* AlN in P63mc, ordered alloy with B on 1 of 6 Al sites, wurtzite structure, neutral Al5BN6 cell of symmetry P31m, in tension along [0001], other stresses relaxed: GGA-PBEsol true tensile stress at 1% strain 3.52 GPa, true tensile stress at 2.5% strain 8.94 GPa, true tensile stress at 5% strain 17.9 GPa, true tensile stress at 7.5% strain 26.1 GPa, true tensile stress at 8.8% strain 28.9 GPa, true tensile stress at 9.6% strain 30.6 GPa